{"formula": "Zr2BaF10", "sg": "C2/c, No. 15", "xc": "r2SCAN", "formation energy relative to the convex hull [meV/atom]": 14, "E_coh [eV atom⁻¹]": 5.82, "density [g cm⁻³]": 4.24, "observed": "Zr2BaF10 (β): density = 4.35 g/cm³"}